First-principles data

Ti₃O (titanium oxide) (R3̄c), treated as non-magnetic by r2SCAN → calculated band gap 0.00 eV